DFT results

| crystal | space group | system | method | remark | result |
|---|---|---|---|---|---|
| gallium zinc oxide (amorphous, 1 Ga per 1 Zn) | - | Zn atom (neighbours O at 1.93, 1.95 and 2.06 Å; H at 1.61 Å; nearest metal Zn at 2.58 Å; 1.61 Å from the defect) at an O vacancy holding two H (charge 0; as two H on metals; the missing O was bonded to 2 Ga and 1 Zn; nearest metals Ga at 1.7 Å, Ga at 2.9 Å, Ga at 3.1 Å, Zn at 3.6 Å and Ga at 3.7 Å) | r²SCAN ΔSCF | not checked against measurements; a learned potential made the glass; includes a lasting rearrangement of the glass | Zn 2p core-level shift (CLS) from the mean Zn binding energy in the pristine film -0.01 eV |
| amorphous In-Ga-Zn oxide (In:Ga:Zn = 2:3:1) | - | O atom (neighbours Ga at 1.81 Å (which has 4 O), Ga at 1.87 Å (4 O), Zn at 1.92 Å (4 O); 2.65 Å from the defect) at an O vacancy (charge 0; the missing O was bonded to 1 In, 2 Ga and 1 Zn; nearest metals In at 1.6 Å, Ga at 1.7 Å, Ga at 2.3 Å, Zn at 2.8 Å and Ga at 3.4 Å) | HSE06 ΔSCF on r²SCAN geometries | not checked against measurements; a learned potential made the glass | O 1s core-level shift (CLS) from the mean O binding energy in the pristine film 0.64 eV |
| reaction Ru(PhEt)(chd)* → Ru(chd)* + PhEt* on Ru(10-15) precovered with 1.2 PhEt per nm² | - | 1.69 nm² cell, PhEt: ethylbenzene, chd: 1,3-cyclohexadiene | harmonic transition-state theory on RPBE//rev-vdW-DF2 | an adsorbate's ring lies on the surface, and has nearly left its metal; the saddle has no imaginary mode on a rigid slab; may be too fast, as any rise to the separated fragments isn't counted | log10(k_f/s⁻¹) at 200 °C 11.7; log10(k_f/s⁻¹) at 300 °C 11.9; log10(k_f/s⁻¹) at 400 °C 12.1 |
| a Ge dangling bond (backed by three O) near the interface of GeO2 on Ge(001) | - | 3.7 Å into the amorphous GeO2 from interface 2, total charge 0, reaction: Ge• + H2O → Ge-OH + H | HISS | one path at one site in one model; the released atom ends up bonded, not free; the reactants have a lower arrangement; not checked against measurements | energy of the initial state with respect to the neutral dangling bond plus free H2O -0.16 eV |
| amorphous multicomponent oxide with In, Ga and Zn cations in a mole ratio of 2:1:1 | - | O atom (bonded to 3 Ga; 3.51 Å from the defect) at an O vacancy (charge +2; the missing O was bonded to 2 Ga and 1 Zn; nearest metals Ga at 1.8 Å, Zn at 1.9 Å, Ga at 2.7 Å, Ga at 2.7 Å and Ga at 3.4 Å) | r2SCAN meta-GGA | not checked against measurements; a learned potential made the glass; without the cell's charged background, about 0.2 eV higher per unit of positive charge; with the core hole its sign may differ | initial-state O 1s core-level binding energy shift relative to the O average in the defect-free film 0.32 eV; O 1s binding energy shift in the initial-state approximation, relative to the same atom without the defect -0.12 eV |
| bare Cu2O(111) | - | reaction TiCl4 → TiCl3* + Cl* (dissociative adsorption), 1.24 nm² cell | RPBE//r²SCAN+rVV10 | not checked against measurements; other bonds change too | reaction energy relative to the separated reactants -0.99 eV |
| Nb_Co defect 1.9 Å beneath the Co/Si-terminated (110) surface of CoSi2 | - | Nb does not stay on-site when relaxed | rev-vdW-DF2 | - | vertical position of Nb above the clean surface's outermost atoms -0.87 Å; displacement Δr of Nb from its nominal lattice site 1.06 Å; distance from the niobium atom to its nearest silicon neighbor 2.60 Å; Bader effective charge of Nb 0.81 e; largest atomic displacement in the host lattice 1.11 Å |
| low-cristobalite SiO2 (101) facet carrying trimethylsilyloxy groups at 2.4/nm² and OH at 2.4/nm² | - | Si atom (in SiH2; bonded to 2 H, and to C and Si of the surface) of reacted SiH2 (turned into CH5Si (with CH3 from the slab, on Si)), at a coverage of 0.61/nm² | r²SCAN on r²SCAN+rVV10 geometries | one of several forms of this termination; other products may be lower | Bader charge on Si in the ground state 1.98 e; Bader charge on Si in the core-hole state, including the charge of the hole 0.85 e; number of electrons gained by the adsorbate on core-hole formation from Bader analysis, which overestimates the charge transfer 1.30 |
| tmm adsorbed on Hf/N-terminated HfN(100) | - | tmm: trimethylenemethane | rev-vdW-DF2 | - | Bader charge on the adsorbate (net) -1.20 e; ΔΦ_ads at an area of 1.03 nm² per adsorbate 0.46 eV; highest unscaled harmonic adsorbate frequency ω_max 3048 1/cm |
| addition reaction Nb((CH3)3CN)(N(CH3)2)3 + SiH2Cl2 → Nb(SiH2ClNC(CH3)3)(N(CH3)2)3Cl in the gas phase | - | - | PW6B95-D3(BJ)//ωB97X-D3(BJ) | not checked against measurements; a far lower saddle may exist | activation enthalpy at 298 K relative to the separated reactants on the singlet surface -20.9 kJ/mol |
| InGaZnO4 | P2/m | N on O's site next to a vacancy of Zn, with its cations ordered, on the O site with 3 In + 1 Zn neighbours at a mean 2.12 Å, and after taking an electron on the O site with 2 Ga + 2 Zn neighbours at a mean 1.99 Å, net spin 0 μB at charge +3 and 1 μB at charge +2 | HISS | it has rearranged away from the named sites; the same atoms are lower as another defect; an unsure charge correction; such barriers missed their lab check, and real ones can be far lower | non-radiative electron-capture barrier by Marcus theory, starting from charge state +3 0.00 eV; classical hole capture barrier at charge +2 from the configuration coordinate diagram 0.06 eV; hole capture barrier from Marcus theory (initial charge state +2) 0.03 eV |
| gallium zinc oxide (amorphous, 1 Ga per 2 Zn) | - | Ga atom (bonded to 4 O; 3.42 Å from the defect) at an O vacancy holding one H (charge +1; as H on metal; the missing O was bonded to 4 Zn; nearest metals Zn at 1.7 Å, Zn at 1.9 Å, Zn at 2.1 Å, Zn at 2.4 Å and Zn at 3.4 Å) | r2SCAN meta-GGA | such values missed their lab check; a learned potential made the glass; the sign means little, as η is near 1 | C_Q (e²qQ/h) of ⁷¹Ga 11.6 MHz; asymmetry η_Q of the quadrupole coupling tensor 0.90 |
| formation of Mo(SiH2I)I3 from MoI4 and SiH2 via gas-phase insertion | - | - | ωB97X-D3(BJ) | the bond is only partly broken in the product | ΔS_rxn at 298 K and 1 bar -143.1 J/(mol K); change in zero-point energy on reaction 15.2 kJ/mol |
| Ni2Al3 | P-3m1, No. 164 | molybdenum diffusion via vacancies, on the Ni sublattice, in a pair with one Ni vacancy | RPBE on r²SCAN geometries | not checked against measurements | binding energy of the solute–vacancy pair (positive values mean binding) 0.80 eV |
| Rh2Si | Pnma, No. 62 | Co2Si structure with b < a < c, under uniaxial tensile stress in the [010] direction | r2SCAN meta-GGA | past the first instability in r2SCAN | transverse strain ε_⊥ orthogonal to [100] and the load under an applied tensile strain of 12.5% -3.7 %; transverse strain ε_⊥ orthogonal to [100] and the load under an applied tensile strain of 15% -4.5 %; transverse strain ε_⊥ orthogonal to [100] and the load under an applied tensile strain of 17.5% -5.3 %; transverse strain ε_⊥ orthogonal to [100] and the load under an applied tensile strain of 18.2% -5.6 %; transverse strain ε_⊥ orthogonal to [100] and the load under an applied tensile strain of 18.8% -5.9 %; transverse strain ε_⊥ orthogonal to [100] and the load under an applied tensile strain of 19.4% -6.2 % |
| germanium-I | - | nitrogen-carbon pair (N_Ge–C_Ge), minimum-energy configuration at every charge state | HSE06 hybrid DFT | a charge isn't stable at this strain | formation energy relative to the unstrained crystal at +1.5% hydrostatic volume strain, charge -1, Fermi energy at the valence band edge 249 meV; formation energy relative to the unstrained crystal at +2% biaxial strain in the (001) plane, most stable orientation, defect charge -1, Fermi energy at the valence band edge 222 meV |
| β-Si3N4(0001) with 6.0 × 10¹⁴ F/cm² and 6.0 × 10¹⁴ NH/cm² | - | etch step (*N)SiF3 + H(g) → *N• + SiHF3(g) (H• breaking the last Si-N back bond, from the Si side; once the site has reacted with 2 HF), 1.50 nm² slab model | transition-state theory on HSE06-D3(BJ)//r²SCAN+rVV10 | this method missed its lab check on barriers; a lower path may exist; semilocal DFT tends to lower or remove radicals' barriers | common logarithm of the rate in s⁻¹ per empty site for crossing the barrier from the gas at 1 Torr and 25 °C -12.7; common logarithm of the rate in s⁻¹ per empty site for crossing the barrier from the gas at 1 Torr and 250 °C -5.2; common logarithm of the rate in s⁻¹ per empty site for crossing the barrier from the gas at 1 Torr and 600 °C -1.3 |
| sinoite (disilicon dinitride oxide) | - | vanadium replacing silicon, minimum-energy configuration at every charge state | DD-r²SCAN | the supercell may bias an open shell's anisotropy; not checked against measurements | lowest principal value of the force dipole tensor at defect charge q = 0 (positive when it dilates the crystal) 2.6 eV; middle principal value of the elastic dipole tensor P_ij at q = 0 (positive = expands the crystal) 7.0 eV; largest eigenvalue of the defect force-dipole tensor at charge 0 (positive when the defect expands the lattice) 9.3 eV |
| amorphous multicomponent oxide with In, Ga and Zn cations in a mole ratio of 1:3:6 | - | O atom (bonded to 1 In and 3 Zn; 3.37 Å from the defect) at an O vacancy holding one H (charge -1; as H on metal; the missing O was bonded to 1 Ga and 3 Zn; nearest metals Ga at 1.8 Å, Zn at 2.0 Å, Zn at 2.0 Å, Zn at 2.6 Å and In at 3.3 Å) | LAK on r²SCAN geometries | such values missed their lab check; a learned potential made the glass; it may ionize in a larger cell; metals trap two of the electrons, and in HSE06 such forms are almost never as stable as charge +1; the sign means little, as η is near 1 | ¹⁷O quadrupolar coupling constant C_Q 1.36 MHz |
| atomic hydrogen on W(100) | - | 1.2 H/nm², most stable site | rev-vdW-DF2 | - | lowest of the three vibrational frequencies of H (host atoms fixed) 455 1/cm; frequency ν of the second stiffest of the three localized H modes with the host held fixed 1112 1/cm; highest of the three H normal-mode frequencies in a rigid host 1270 1/cm |
| gas-phase protolysis Ir(acac)(cod) + (CH3)3CNH2 → Ir((CH3)3CNH)(cod) + Hacac | - | Hacac: acetylacetone (enol), acac: acetylacetonate, cod: 1,5-cyclooctadiene | ωB97X-D3(BJ) | - | length of the reacting Ir–O bond in the first reactant 2.06 Å; BO_Mayer(Ir–O) of the reacting bond in reactant 1 0.87; Hirshfeld charge of Ir in the first reactant 0.20 e; H–N interatomic distance for the bond undergoing reaction in the second reactant 1.02 Å; Mayer bond order (MBO) of the reactive H–N bond in the second reactant 0.99 |
| gas-phase dissociation GaCl2(hmds) → GaCl2 + hmds | - | hmds: bis(trimethylsilyl)amido | PBE0-D3(BJ)//ωB97X-D3(BJ) | not checked against measurements | bond cleavage energy at 0 K 3.82 eV |
| (0001) face of bare titanium | - | ordered monolayer of the thiol C10H5F17S (R-SH → RS* + ½ H2, R = 1H,1H,2H,2H-perfluorodecyl), Γ = 3.37 molecules nm⁻², 1/cell | rev-vdW-DF2 | this kind of calculation missed its lab check; r2SCAN+rVV10's magnetism here may be an artefact; such tilts were far too large; without spin, though the layer may be magnetic | chain tilt angle from the surface normal 33 degrees |
| glassy GeO2 | - | reaction Ge-O + CH3OH → Ge-OCH3 + H-O of one molecule with one Ge-O bond, for one representative 1.76 Å Ge–O bond, attacked Ge coordinated by 4 O, leaving O by 2 Ge, Ge–O–Ge angle 116° | r²SCAN+rVV10 | this method missed its lab check on reaction energies; a learned potential made the glass | overall reaction energy from the free gas molecule and guest-free glass to the product (negative if downhill) 0.17 eV |